Ru (10-13) GB (configuration 2, 3× supercell) with a vacancy at its compressed site by LDA (SIESTA, unrelaxed, basis: double-ζ polarised) → RA product 0.5624 fΩ m²
Cu Σ17(223) grain boundary by r2SCAN (CP2K, on a learned potential's structure) → RA product 0.1704 fΩ m²